DFT results

C40 titanium disilicide (-2% biaxial strain in the (10-10) plane) was studied in HISS, where its density of states within about 0.2 eV of the Fermi level equals 0.281 states/eV per atom, its energy relative to the unstrained cell equals 16.17 meV/atom and its mean in-plane stress, positive in tension equals -9.964 GPa. trigonal MoSe₃Te₃Zr₂ in P3m1 was studied in rev-vdW-DF2, where its volume equals 25.6 Å³ per atom. Within GGA-PBEsol, tetragonal Ca₄O₁₀Ti₃ in I4/mmm is found to have a formation energy of -3.21 eV per atom. In the lab, Ca4O10Ti3 (Pbca) shows a formation enthalpy of -5664.7 kJ/mol, or -3.4536 eV/atom (298 K). rhombohedral Pb₃S₄Se₄W in R3m was studied in AM05, where its calculated band gap equals 0.50 eV. Within LAK, Ge2ZrSnO6 in P4/mmm is found to have a volume of 13.8 Å³ per atom. Within optB88-vdW, triclinic C₈H₁₂O₄ in P1̄ (remark: doubtful) is found to have a mean electron effective mass of 4.66 electron masses. Within LDA, orthorhombic Hf₂O₈SiTi in Cmm2 (-2% biaxial strain in the (001) plane) is found to have a mean electron effective mass of 1.48 electron masses. Lu4P3Bi in Pm-3m was studied in SOGGA11, where its bulk modulus equals 78 GPa. orthorhombic Co₄MgZnZr₂ in Amm2 was studied in GGA-PBEsol, where its density of states within about 0.2 eV of the Fermi level equals 0.545 states/eV per atom. tetragonal AgF₄La in P4/mmm was studied in r²SCAN, where its shear modulus (Hill average) equals 24.31 GPa, its Young's modulus (Hill average) equals 65.73 GPa, its elastic constant C11 equals 142.6 GPa, its elastic constant C12 equals 62.79 GPa and its elastic constant C13 equals 46.51 GPa. Within GGA-PBEsol, Mg4Ce2PtCu in Amm2 is found to have a volume of 21.7 Å³ per atom. tetragonal AuIn₃P₂Te₂ in P4̄m2 was studied in GGA-PBEsol (remark: without LO-TO splitting), where its highest zone-center phonon frequency equals 295 cm⁻¹.